Simulation summary

LaTaO4 (space group P-4m2, No. 115) (at 3 GPa) was studied in GGA-PBEsol, where its lattice constant a equals 3.589 Å, its lattice constant c equals 5.636 Å, its density equals 8.783 g/cm³, its mean distance to the nearest neighbour equals 2.156 Å and its mean distance from the La site to its 4 nearest neighbours equals 2.281 Å.